DFT results

bixbyite diindium trioxide [#206], substitutional Ir on the In site, charge +2, spin 1, on the In site with 6 O at a mean 2.18 Å, about Ci symmetry, nucleus: In with 6 O at 2.12 to 2.28 Å, 3.37 Å from the atom with the most spin, mean of 2 alike; PBEsol on HSE06 geometries; CQ(¹¹⁵In) 154 MHz; ∫(ρ↑ − ρ↓) dV over the atom's Voronoi cell -0.002 electrons